We ran r2SCAN on interstitial Na in GaAl7N8 (Cm) (an ordered alloy) (remark: this charge state isn't settled) and found that its nearest-neighbour distance dNN of Na (neighbour: N), charge -1 is 2.21 Å.